We ran ωB97M-V//ωB97X-D3(BJ) on the gas-phase dissociative electron attachment e⁻ + GaMe2(SiCl3) → GaMe(SiCl3) + CH3⁻ (remark: not checked against measurements) and found that its thermochemical threshold at 0 K is 3.12 eV.
When a Zn atom (neighbours O at 1.91, 1.96, 1.97 and 2.04 Å; nearest metal In at 2.91 Å; 3.96 Å from the defect) at interstitial H (charge +1; as a hydroxyl; nearest metals In at 2.3 Å, Zn at 2.5 Å, In at 2.6 Å, In at 2.6 Å and In at 2.9 Å) in amorphous In-Zn oxide (In:Zn = 1:1) is calculated with r2SCAN meta-GGA (remark: such values missed their lab check; a learned potential made the glass), the electric quadrupole interaction constant C_Q(⁶⁷Zn) is 13.9 MHz and the EFG tensor asymmetry is 0.42.